Calculated properties

## F₆SSn₄ (space group R3)
r2SCAN+rVV10 results
hydrogenic acceptor level depth EA − EV: 68.1 meV
acceptor Bohr radius: 5.4 Å
hydrogenic donor binding energy: 48.9 meV
donor Bohr radius: 7.3 Å
effective static dielectric constant seen by a point charge: 21.2

## chalcopyrite silver aluminum telluride
r2SCAN+rVV10 results
hydrogenic acceptor level depth EA − EV: 71.1 meV
acceptor Bohr radius: 10.5 Å
hydrogenic donor binding energy: 22.2 meV
donor Bohr radius: 34.4 Å
effective static dielectric constant seen by a point charge: 9.4

## Bi₂SSe₂ (space group Pnma)
r2SCAN+rVV10 results
hydrogenic acceptor level depth EA − EV: 3.8 meV
acceptor Bohr radius: 33.2 Å
hydrogenic donor binding energy: 3.0 meV
donor Bohr radius: 34.9 Å
effective static dielectric constant seen by a point charge: 60.1

## CdZn2BeTe4 (space group P-42m)
r2SCAN+rVV10 results
hydrogenic acceptor level depth EA − EV: 48.8 meV
acceptor Bohr radius: 14.4 Å
hydrogenic donor binding energy: 24.9 meV
donor Bohr radius: 28.7 Å
effective static dielectric constant seen by a point charge: 10.1

## ordered Cd₀.₅Zn₀.₅Se₀.₅S₀.₅ (space group R3m)
DFT (r2SCAN) results
hydrogenic acceptor level depth EA − EV: 136.7 meV
acceptor Bohr radius: 5.3 Å
hydrogenic donor binding energy: 20.8 meV
donor Bohr radius: 34.8 Å
effective static dielectric constant seen by a point charge: 9.9

## 3R-MoS2 (space group R3m)
r2SCAN+rVV10 results
hydrogenic acceptor level depth EA − EV: 81.5 meV
acceptor Bohr radius: 8.0 Å
effective static dielectric constant seen by a point charge: 11.3

## AlNaSe₂ (space group I4/mcm)
DFT (r2SCAN) results
hydrogenic acceptor level depth EA − EV: 132.1 meV
hydrogenic donor binding energy: 23.43 meV
donor Bohr radius: 24.6 Å
effective static dielectric constant seen by a point charge: 12.5

## BiLiSe₂ (space group Fd-3m)
DFT (r2SCAN) results
hydrogenic acceptor level depth EA − EV: 1.9 meV
acceptor Bohr radius: 31.5 Å
effective static dielectric constant seen by a point charge: 113.1